Simulation summary

[rev-vdW-DF2] SiH2Cl2 adsorbed at the bare (110) facet of RuAl, molecular adsorption, coverage 1.00 nm⁻² (remark: at best metastable, as a reacted form is lower in r2SCAN+rVV10): shortest bond from adsorbate Cl to surface Ru = 2.61 Å
[rev-vdW-DF2] atomic Cl adsorbed on Ru(0001): shortest bond from adsorbate Cl to surface Ru = 2.47 Å